formula; case; method; remark; result
Cl-doped amorphous Ga-Zn-O (one Cl_O, Ga:Zn = 1:5); O site, d(O–Ga) = 1.80, 1.82 Å and d(O–Zn) = 1.96 Å in the pristine structure, EF = E_CBM, chemical potentials from ½Cl2 and ½O2; hybrid DFT (HSE06); "a learned potential made the glass; not checked against measurements; one site in one model; includes a lasting rearrangement of the glass"; formation energy at charge +1 1.76 eV
interstitial O near the interface of Al2O3 on cation-terminated In0.5Ga0.5As(001); 0.8 Å into the In0.5Ga0.5As from interface 2, the lower cation-terminated (001) face of In0.5Ga0.5As against Al2O3, bonded to 1 As + 1 In at charge 0, bonded to 1 Ga + 2 In at charge -2, Fermi level at the VBM of In0.5Ga0.5As, against O2 molecules; hybrid DFT (HSE06); "one site in one model; not checked against measurements"; "formation energy of the defect with charge q = 0 -1.15 eV; formation energy of the defect with charge q = -1 0.63 eV; formation energy of the defect with charge q = -2 0.49 eV"
interstitial O near the interfaces of SiO2 on 4H-SiC(0001) and (000-1); 4.6 Å into the 4H-SiC from interface 1, the Si face, (0001), of 4H-SiC against SiO2, bonded to 1 C + 1 Si at charge 0, bonded to 3 Si at charge -2, Fermi level at the VBM of 4H-SiC, against O2 molecules; DFT (r2SCAN); "one site in one model; not checked against measurements"; "formation energy of the defect with charge q = 0 0.35 eV; formation energy of the defect with charge q = -2 5.26 eV"
Hf(NH)Br4 adsorbed on Hf/N-terminated HfN(100); -; rev-vdW-DF2; this method missed its lab check; energy of formation from Hf(s), HBr(g), NH3(g) and H2(g) -11.06 eV